Computed values

Y11Ni4In9 (Cmmm), r2SCAN-relaxed structure, c < a < b by HSE06 + Boltzmann transport with a constant relaxation time (remark: the same calculation in r2SCAN missed its lab check on Hall coefficients for a constant mean free path; the mean Hall coefficient's sign depends on the scattering that is assumed; so anisotropic that a polycrystal's value can lie far from the mean) => ordinary low-field Hall coefficient RH for B ∥ a at 295 K (negative for electrons) -4.29 ×10⁻¹⁰ m³/C, low-field ordinary Hall constant at 295 K for a field applied along the b direction (positive if hole-like) -3.95 ×10⁻¹⁰ m³/C, ordinary weak-field Hall coefficient at 295 K with the field along the c axis (negative for electron-like carriers) 4.86 ×10⁻¹⁰ m³/C, direction-averaged ordinary low-field Hall coefficient RH at 295 K (negative for electrons) -1.13 ×10⁻¹⁰ m³/C